At the DFT-PBEsol level, CdSe3Zn2 in No. 156 shows a crystal density of 5.495 g cm⁻³, a mean nearest-neighbour distance of 2.467 Å, a lattice parameter a of 4.076 Å, a length of lattice vector c of 10.08 Å and a ⟨dNN⟩ (Se site, 4-fold coordination) of 2.507 Å.

At the PBE+D3(BJ) level, CdCu2Se4Sn in No. 5 shows a crystal density of 6.953 g cm⁻³, a mean nearest-neighbour distance of 2.566 Å, a lattice parameter a of 7.768 Å, a lattice parameter b of 7.772 Å, a length of lattice vector c of 6.597 Å and a conventional-cell β of 126.0 degrees. Experiment gives CdCu2Se4Sn (stannite, I-42m) a density of 5.778 g/cm³ (300 K, X-ray).

At the DFT-PBE level, Ag2GeS3 in No. 9 shows a crystal density of 4.645 g cm⁻³, a mean nearest-neighbour distance of 2.337 Å, a lattice parameter a of 6.848 Å, a lattice parameter b of 12.36 Å, a length of lattice vector c of 6.774 Å and a conventional-cell β of 106.4 degrees. As measured, Ag2GeS3 (orthorhombic, Cmc21) has a density of 4.82 g/cm³ (experimental).

According to DFT-PBEsol, rock-salt HRb in No. 225 (-0.75% isotropic strain within the (001) plane) has a crystal density of 2.817 g cm⁻³, a mean nearest-neighbour distance of 2.933 Å, a shortest H–X distance (X in the first shell) of 2.933 Å, a d_max from H to its first coordination shell of 2.962 Å and a lattice strain Δd/d0 of the (001) planes of 0.236 %. When unstrained HRb (rock salt, Fm-3m) is measured, the density is 2.6 g/cm³ (direct determination).

At the DFT-PBE level, GaN3Y2 in No. 156 shows a crystal density of 4.947 g cm⁻³, a mean nearest-neighbour distance of 2.118 Å, a lattice parameter a of 3.687 Å, a length of lattice vector c of 16.51 Å and a ⟨dNN⟩ (Y site, 4-fold coordination) of 2.244 Å.

At the DFT-PBEsol level, Ir3Mn2Ni3 in No. 99 shows a crystal density of 14.68 g cm⁻³, a mean nearest-neighbour distance of 2.519 Å, a lattice parameter a of 3.718 Å, a length of lattice vector c of 7.057 Å and a ⟨dNN⟩ (Ir site, 12-fold coordination) of 2.616 Å.

According to DFT-PBE, MgTe in No. 216 has a crystal density of 3.654 g cm⁻³, a mean nearest-neighbour distance of 2.820 Å, a lattice parameter a of 6.512 Å and a ⟨dNN⟩ (Mg site, 4-fold coordination) of 2.820 Å. In experiments on it, a = 6.42 Å (zincblende). In experiments on MgTe (wurtzite, P63mc), the density is 3.85 g/cm³.

According to DFT-PBEsol, HfO5W in No. 31 has a crystal density of 7.430 g cm⁻³, a mean nearest-neighbour distance of 1.893 Å, a lattice parameter a of 3.834 Å, a lattice parameter b of 3.903 Å, a length of lattice vector c of 13.21 Å and a ⟨dNN⟩ (Hf site, 5-fold coordination) of 2.029 Å.

According to DFT-PBE, NaTl-type GaLi has a crystal density of 4.091 g cm⁻³, a mean nearest-neighbour distance of 2.724 Å, a lattice parameter a of 6.291 Å and a ⟨dNN⟩ (Ga site, 8-fold coordination) of 2.724 Å. In experiments on it, a = 6.208 Å (NaTl type (B32)).

At the DFT-PBEsol level, Ga4P3As in R3m shows a crystal density of 4.479 g cm⁻³, a mean nearest-neighbour distance of 2.363 Å, a lattice parameter a of 3.883 Å, a length of lattice vector c of 38.05 Å and a ⟨dNN⟩ (Ga site, 4-fold coordination) of 2.378 Å.

At the DFT-PBE level, 2H-SZn shows a crystal density of 4.006 g cm⁻³, a mean nearest-neighbour distance of 2.357 Å, a lattice parameter a of 3.846 Å, a length of lattice vector c of 6.306 Å and a ⟨dNN⟩ (S site, 4-fold coordination) of 2.358 Å. As measured, SZn (P63mc) has a density of 4.09 g/cm³ (wurtzite 2H, X-ray density) and a = 3.82, c = 6.26 Å (wurtzite, 300 K).

According to DFT-PBEsol, As3Ga5PSb in No. 160 has a crystal density of 5.180 g cm⁻³, a mean nearest-neighbour distance of 2.439 Å, a lattice parameter a of 4.037 Å, a length of lattice vector c of 49.48 Å and a ⟨dNN⟩ (Ga site, 4-fold coordination) of 2.474 Å.